With hybrid DFT (HSE06), we obtain for Au2Cs3I (C2/m) (C2/m site ordering) an enthalpy of formation of -0.75 eV atom⁻¹. Calculations on Pb2AlCo2 (P-3m1) with MS0 yield an enthalpy of formation of 0.15 eV atom⁻¹. Calculations on Sn2Co2Ca (I4/mmm) with PET-OMat-S (machine-learned potential) yield an enthalpy of formation of -0.18 eV atom⁻¹. With hybrid DFT (HSE06), we obtain for Au4YLa3Ge4 (C2/m) an enthalpy of formation of -0.94 eV atom⁻¹.